| crystal | space group | functional | modulus of elasticity in shear [GPa] | elastic modulus [GPa] |
|---|---|---|---|---|
| tetragonal IrOs4WSc2B2 | #127 | PBEsol | 145 | 373 |
| rhombohedral CuBiO2 | #166 | r2SCAN+rVV10 | 19 | 54 |
| Co2AlGe | Fm-3m | r2SCAN | 97 | 249 |
| ZrWB3 | Cmcm | r2SCAN | 226 | 538 |